* (H<sub>3</sub>O)UO<sub>2</sub>(PO<sub>4</sub>) in P2<sub>1</sub>/c, #14: r2SCAN+rVV10 enthalpy of formation -2.2 eV per atom
* MoN in R3m: r2SCAN enthalpy of formation -0.4 eV per atom; vs measured: MoN (phase not stated): formation enthalpy = -0.363 eV/atom
* Au<sub>2</sub>In<sub>2</sub>Bi in P6<sub>3</sub>/mmc, #194: r2SCAN enthalpy of formation -0.2 eV per atom
* MoBr3 in R-3c: r2SCAN+rVV10 enthalpy of formation -0.7 eV per atom; vs measured: MoBr3 (phase not stated): formation enthalpy = -284 kJ/mol (298 K)
* BaPd<sub>2</sub>Ge<sub>2</sub> in I4/mmm, #139: r2SCAN enthalpy of formation -0.7 eV per atom
* Ti<sub>3</sub>Ir<sub>2</sub>Si<sub>3</sub> in Cmcm, #63: r2SCAN enthalpy of formation -0.9 eV per atom
* Ta3Mn3C in I41md: r2SCAN enthalpy of formation -0.3 eV per atom
* chalcopyrite ZnSnP<sub>2</sub> in I-42d, #122: r2SCAN enthalpy of formation -0.3 eV per atom; vs measured: formation enthalpy = -86.6 kJ/mol
* CuMn<sub>2</sub>O<sub>5</sub> in P-1, #2: r2SCAN+U enthalpy of formation -1.6 eV per atom
* MgAl<sub>2</sub>GeO<sub>6</sub> in P-1, #2: r2SCAN enthalpy of formation -2.8 eV per atom
* Ni3SiO5 in P-31m: r2SCAN+U enthalpy of formation -1.7 eV per atom
* BiMn3Sb5O18 in P3: r2SCAN+U enthalpy of formation -1.7 eV per atom
* Ni<sub>3</sub>Zn<sub>2</sub>Al in P4/mmm, #123: r2SCAN enthalpy of formation -0.4 eV per atom
* UN<sub>2</sub> in Fm-3m, #225, treated as non-magnetic: r2SCAN+U enthalpy of formation -1.3 eV per atom
* Na₂PdI₄ in P4/mmm: r2SCAN+rVV10 enthalpy of formation -0.9 eV per atom
* montroseite VO(OH): r2SCAN enthalpy of formation -2.1 eV per atom
* Ti<sub>2</sub>Co<sub>4</sub>SnSi in R-3m, #166: r2SCAN enthalpy of formation -0.5 eV per atom
* NaLa<sub>3</sub>I<sub>4</sub> in P6<sub>3</sub>mc, #186: r2SCAN+rVV10 enthalpy of formation -1.2 eV per atom
* FeCr2Se5 in Cmcm: PBEsol enthalpy of formation -0.4 eV per atom
* TiNbZn<sub>6</sub> in Fm-3m, #225: r2SCAN enthalpy of formation -0.2 eV per atom
* Th<sub>4</sub>U<sub>3</sub>Tc<sub>3</sub> in P6<sub>3</sub>mc, #186: r2SCAN enthalpy of formation -0.1 eV per atom
* SrZn<sub>2</sub>Sn<sub>2</sub> in P2<sub>1</sub>/m, #11: r2SCAN enthalpy of formation -0.4 eV per atom
* Ba2NiGe3 in Fmmm: r2SCAN enthalpy of formation -0.6 eV per atom
* KLaNiO<sub>3</sub> in P4/mmm, #123: r2SCAN+U enthalpy of formation -2.2 eV per atom
* LiLuO<sub>2</sub> in C2/m, #12: r2SCAN enthalpy of formation -3.2 eV per atom
* LaMnRhGe2 in I-4m2: r2SCAN enthalpy of formation -0.8 eV per atom
* KTlAl2O4 in R3: r2SCAN enthalpy of formation -2.6 eV per atom
* V<sub>2</sub>ReOs<sub>2</sub>Al in P-3m1, #164: r2SCAN enthalpy of formation -0.5 eV per atom
* MnOsO4 in P2/c: r2SCAN+U enthalpy of formation -1.5 eV per atom
* Bi<sub>2</sub>CuS<sub>3</sub>Cl in Cm, #8: vdW-DF3-opt2 enthalpy of formation -0.5 eV per atom
* Sr<sub>2</sub>Mn<sub>3</sub>AsP<sub>3</sub> in Imm2, #44: r2SCAN enthalpy of formation -1.0 eV per atom
* Tl<sub>3</sub>InAs<sub>2</sub> in Ibam, #72: r2SCAN+rVV10 enthalpy of formation 0.0 eV per atom